We ran DFT-r2SCAN on amorphous In<sub>0.56</sub>Hf<sub>0.28</sub>Zn<sub>0.16</sub>O<sub>1.56</sub> (remark: a learned potential made the glass) and found that its ε(0) is 18.4.
We ran DFT-r2SCAN on amorphous Y<sub>0.67</sub>La<sub>0.33</sub>O<sub>1.5</sub> (remark: a learned potential made the glass) and found that its ε(0) is 21.0.
When amorphous Ge<sub>35</sub>Se<sub>31</sub>Te<sub>34</sub> is calculated with DFT-r2SCAN (remark: a learned potential made the glass), the ε(0) is 18.7.
We ran DFT-r2SCAN on amorphous Zr<sub>0.88</sub>Hf<sub>0.12</sub>O<sub>x</sub>N<sub>y</sub> (N/(N+O) = 0.16) (remark: a learned potential made the glass) and found that its ε(0) is 26.0.
We ran DFT-r2SCAN on amorphous Hf<sub>0.64</sub>La<sub>0.18</sub>Y<sub>0.11</sub>Al<sub>0.07</sub>O<sub>1.82</sub> (remark: a learned potential made the glass) and found that its ε(0) is 18.5.
We ran DFT-r2SCAN on glassy Al₂O₃–ZnO–In₂O₃ (29.9 mol% Al₂O₃, 50.7 mol% ZnO, 19.4 mol% In₂O₃) (remark: a learned potential made the glass) and found that its ε(0) is 11.3.
We ran DFT-r2SCAN on amorphous In<sub>0.71</sub>Ga<sub>0.14</sub>Sn<sub>0.08</sub>Zn<sub>0.07</sub>O<sub>1.505</sub> (remark: a learned potential made the glass) and found that its ε(0) is 16.1.
When amorphous Nb<sub>0.6</sub>La<sub>0.35</sub>Ti<sub>0.05</sub>O<sub>2.125</sub> is calculated with DFT-r2SCAN (remark: a learned potential made the glass), the ε(0) is 21.5.
When amorphous Al<sub>0.64</sub>Hf<sub>0.29</sub>Zr<sub>0.07</sub>O<sub>1.68</sub> is calculated with DFT-r2SCAN (remark: a learned potential made the glass), the ε(0) is 12.6.
When amorphous Sn<sub>0.53</sub>Ga<sub>0.36</sub>In<sub>0.11</sub>O<sub>1.765</sub> is calculated with DFT-r2SCAN (remark: a learned potential made the glass), the ε(0) is 12.8.
When amorphous Zr<sub>0.63</sub>Hf<sub>0.25</sub>Lu<sub>0.12</sub>O<sub>x</sub>N<sub>y</sub> (N/(N+O) = 0.5) is calculated with DFT-r2SCAN (remark: a learned potential made the glass), the ε(0) is 28.1.
We ran DFT-r2SCAN on glassy Al₂O₃–ZrO₂–TiO₂ (34.2 mol% Al₂O₃, 45.6 mol% ZrO₂, 20.1 mol% TiO₂) (remark: a learned potential made the glass) and found that its ε(0) is 15.5.